compound; symmetry; case; theory; remark; result
amorphous gallium zinc oxide with an atomic Ga:Zn ratio of 5:1; -; "O atom (neighbours Ga at 1.81 Å (which has 4 O), Zn at 1.90 Å (4 O), Zn at 1.97 Å (5 O); 2.46 Å from the defect) at an O vacancy holding two H (charge +1; as unbonded H and H on metal; the missing O was bonded to 3 Ga; nearest metals Ga at 1.7 Å, Ga at 2.1 Å, Ga at 2.5 Å, Ga at 3.0 Å and Ga at 3.4 Å)"; LAK on r2SCAN geometries; "a learned potential made the glass; this form is never the stable one in HSE06"; "isotropic ¹⁷O hyperfine coupling -24.0 MHz; principal ¹⁷O hyperfine value (smallest in size) -13.0 MHz; principal ¹⁷O hyperfine value (middle in size) -13.4 MHz; principal ¹⁷O hyperfine value (largest in size) -45.5 MHz"
diamond cubic Si; Fd-3m; Cu substitutional (Cu(Si)), charge 0, spin 1/2, about Cs symmetry, nucleus: Cu with 4 Si at 2.28 to 2.37 Å, part of the defect, 2.37 Å from the atom with the most spin; HSE06; "transition-metal guests' couplings missed their lab check; not the lowest state that a search found; not HSE06's ground state; may be spin-contaminated; sensitive to the k-mesh; much of the isotropic part may be the PAW potential's error; rough, as it's sensitive to the k-mesh; the orbital term is left out, and may be large"; "principal ⁶³Cu hyperfine value (smallest in size) -8.74 MHz; principal ⁶³Cu hyperfine value (middle in size) 36.7 MHz; principal ⁶³Cu hyperfine value (largest in size) -262 MHz; core-polarization part of the isotropic ⁶³Cu hyperfine coupling -12.5 MHz"
SrZn2Ge2; I4/mmm; r2SCAN structure; LAK + Boltzmann transport with a constant relaxation time; the same calculation in r2SCAN missed its lab check on Hall coefficients for a constant mean free path; "ordinary weak-field Hall coefficient at 295 K (negative if electron-like) (field along a) 9.32 ×10⁻¹⁰ m³/C; ordinary weak-field Hall coefficient at 295 K (negative if electron-like) (field along c) 2.53 ×10⁻¹⁰ m³/C; ordinary weak-field Hall coefficient at 295 K (negative if electron-like) (averaged over directions) 7.06 ×10⁻¹⁰ m³/C"
NiSi2; Fm-3m; randomly placed P atoms on Si sites, 2.9 per 100 lattice sites, or 4% of the Si sites, atoms at rest, averaged over directions; r2SCAN + Kubo-Greenwood on PBEsol geometries; "not checked against measurements; the extrapolation to zero broadening is over 20% unsure"; "residual resistivity 19.3 μΩ cm; residual resistivity per defect concentration 6.7 μΩ cm per % of sites"
an isolated pair of neutral S and Tc atoms; -; lowest electronic state found, classical scattering by the repulsive part of the potential, by centre-of-mass energy; scalar-relativistic ωB97M-V; not checked against measurements; "momentum-transfer cross section (at 100 eV) 3.72 Å²; momentum-transfer cross section (at 300 eV) 2.34 Å²; momentum-transfer cross section (at 1000 eV) 1.19 Å²; momentum-transfer cross section (at 3000 eV) 0.575 Å²"
Ni2Si thermal ALD recipe (first pulse: NiCl2, second pulse: SiH3Cl, substrate: Ni-terminated δ-Ni2Si(100), axis convention: b < a < c); -; doses: 10 Pa for 2 s then 100 Pa for 10 s, with 5 s purges; a mean-field microkinetic model on RPBE//rev-vdW-DF2 (worse than guessing on published processes); "this model missed its lab check; growth from the precursor alone may be false; some by-products' volatility is assumed; saturation is unsure, as dense layers rebuild the surface; unlimited, CVD-like growth from an endless supply of gas, off the film's composition; the amount may depend on the film's assumed reach"; "net Ni growth per cycle (400 °C) 35 atoms/nm²; net Si growth per cycle (400 °C) 70 atoms/nm²"
a shorted capacitor of polar (Pca21) Hf0.5Zr0.5O2 (001) between W(110) electrodes; -; 8 cation planes thick, ordered alloy, bcc W strained to fit the film, abrupt single-domain model, polarization counted from cubic fluorite, with Ti in place of all the outermost cations at its top interface; TASK on r2SCAN+rVV10 geometries; not checked against measurements; difference between the polarities in the two interfaces' mean electron barrier (polarized up minus down) -0.04 eV
amorphous In-Ga-Zn-O (In:Ga:Zn = 2:3:1); -; "O atom (bonded to 1 In, 1 Ga and 1 Zn; 2.84 Å from the defect) at an O vacancy (charge 0; the missing O was bonded to 1 In and 2 Ga; nearest metals Ga at 1.4 Å, Ga at 1.7 Å, In at 2.3 Å, Ga at 3.5 Å and Zn at 3.6 Å)"; LAK on r2SCAN geometries; "such values missed their lab check; a learned potential made the glass"; quadrupole coupling C_Q of ¹⁷O 2.82 MHz